Calculated properties

TiSi<sub>2</sub>O<sub>6</sub> (C2, #5) by PBEsol → formation enthalpy -2.9 eV atom⁻¹
GaMn<sub>3</sub> (P6<sub>3</sub>/mmc, #194) by SevenNet-0 (machine-learned potential) → formation enthalpy 0.0 eV atom⁻¹
SnCsIBr<sub>2</sub> perovskite (P4/mmm, #123) by revPBE (remark: doubtful: it includes the strain energy of another functional's geometry) → formation enthalpy -1.2 eV atom⁻¹
AuPd (P4/nmm, #129) by PET-OMAD-S (machine-learned potential) → formation enthalpy -0.1 eV atom⁻¹
TaZrN<sub>2</sub> (P-6m2, #187) by PBE → formation enthalpy -1.4 eV atom⁻¹
WNb<sub>3</sub> (Fm-3m, #225) by PET-MAD-S 1.6 (machine-learned potential) → formation enthalpy 0.0 eV atom⁻¹
Ag<sub>4</sub>CuMg<sub>3</sub> (C222, #21) by LDA → formation enthalpy -0.2 eV atom⁻¹
V2MnCoSb2 (R3m) by LDA (remark: doubtful: it includes the strain energy of another functional's geometry) → formation enthalpy -0.1 eV atom⁻¹
In<sub>2</sub>Cu<sub>3</sub>Ag<sub>3</sub> (Pmm2, #25) by MACE-MPA-0 (machine-learned potential) → formation enthalpy 0.0 eV atom⁻¹
Zn<sub>2</sub>CdMgO<sub>4</sub> (Pm, #6) by TPSS (remark: doubtful: it includes the strain energy of another functional's geometry) → formation enthalpy -1.6 eV atom⁻¹
Y<sub>2</sub>S<sub>3</sub> (Pbcn, #60) by LDA (remark: doubtful: it includes the strain energy of another functional's geometry) → formation enthalpy -2.2 eV atom⁻¹; vs expt.: Y2S3 (P21/m): formation enthalpy -2.446 eV/atom (298 K)
Al<sub>2</sub>GaInAs<sub>2</sub>Sb<sub>2</sub> (Fmm2, #42) by PBEsol → formation enthalpy -0.2 eV atom⁻¹